Q: What does r²SCAN+rVV10 give for a slab model of the antipolar orthorhombic Pbca Hf0.5Zr0.5O2 (001) surface (free-standing, 6 cation layers) (orientation given in the axes of a 10.0 × 5.2 × 5.1 Å cell, Hf planes alternating with Zr planes, 2 H2O per surface, in-plane cell area 53 Å²) (remark: not checked against measurements)?
A: The surface stress along the cell's 5.24 Å edge (positive if tensile) is 0.43 N/m, the surface stress perpendicular to the cell's 5.24 Å edge (positive if tensile) is 0.71 N/m and the magnitude of the shear surface stress along the cell's 5.24 Å edge is 0.00 N/m.